First-principles data

GaNbO4 (I-4), electron transport by r²SCAN + SOC -> Seebeck coefficient at 600 K and a carrier concentration of 1e+18 cm⁻³ -739 μV K⁻¹, Seebeck coefficient at 600 K and a carrier concentration of 1e+19 cm⁻³ -541 μV K⁻¹, Seebeck coefficient at 600 K and a carrier concentration of 1e+20 cm⁻³ -346 μV K⁻¹, Seebeck coefficient at 600 K and a carrier concentration of 1e+21 cm⁻³ -169 μV K⁻¹
Y2GeO5 (Pnma), holes by r²SCAN + SOC -> Seebeck coefficient at 600 K and a carrier concentration of 1e+18 cm⁻³ 800 μV K⁻¹, Seebeck coefficient at 600 K and a carrier concentration of 1e+19 cm⁻³ 602 μV K⁻¹, Seebeck coefficient at 600 K and a carrier concentration of 1e+20 cm⁻³ 403 μV K⁻¹, Seebeck coefficient at 600 K and a carrier concentration of 1e+21 cm⁻³ 200 μV K⁻¹
CsGeTaS5 (P-1), p-type transport by HSE06 + SOC -> Seebeck coefficient at 600 K and a carrier concentration of 1e+18 cm⁻³ 702 μV K⁻¹, Seebeck coefficient at 600 K and a carrier concentration of 1e+19 cm⁻³ 504 μV K⁻¹, Seebeck coefficient at 600 K and a carrier concentration of 1e+20 cm⁻³ 308 μV K⁻¹, Seebeck coefficient at 600 K and a carrier concentration of 1e+21 cm⁻³ 132 μV K⁻¹
RbLi2(NH2)3 (Cmcm), holes by HSE06 + SOC -> Seebeck coefficient at 600 K and a carrier concentration of 1e+18 cm⁻³ 719 μV K⁻¹, Seebeck coefficient at 600 K and a carrier concentration of 1e+19 cm⁻³ 521 μV K⁻¹, Seebeck coefficient at 600 K and a carrier concentration of 1e+20 cm⁻³ 323 μV K⁻¹, Seebeck coefficient at 600 K and a carrier concentration of 1e+21 cm⁻³ 130 μV K⁻¹